DFT results

formula  symmetry  functional  calculated band gap [eV]
MoW$_{17}$Zn$_{18}$N$_{36}$  P$\bar{6}$m2, No. 187  r²SCAN  0.5